PBEsol run on hexagonal diamond Si(10-10) surface, H-terminated 10.0 Å slab finished: distance between the film's outermost nuclei other than H = 7.682 Å, shortest distance between two atoms other than H = 2.343 Å
r²SCAN run on γ-NaAlO2 finished: hole mass (harmonic mean over directions) = 2.456 m_e
PBE+D3(BJ) run on WSSe (#160), 2D sheet, thickness of 3 layers finished: mean distance to the nearest neighbour = 2.453 Å, height between the outermost atoms = 15.67 Å, mean spacing of the layers = 6.203 Å
PBEsol run on La2PtZnGe2 (#187), neutral La monovacancy (V(La)), 24-atom supercell finished: density of states within about 0.4 eV of the Fermi level = 0.635 states/eV per atom
PBE run on HfTiV2O8 (#1) (remark: doubtful: it includes the strain energy of another functional's geometry) finished: energy of mixing from TiVO4 and HfVO4 in the Pc structure = -3.405 meV/atom
PBEsol run on RuAl2 (#139) finished: volume = 13.7 Å³/atom
PBEsol run on Cs2Pt3S2Se2 (#42) (remark: doubtful) finished: mean electron mass = 0.96 m_e
HSE06 run on scrutinyite (PbO2), (100) slab, t_film = 5.1 Å finished: calculated smallest direct gap = 1.672 eV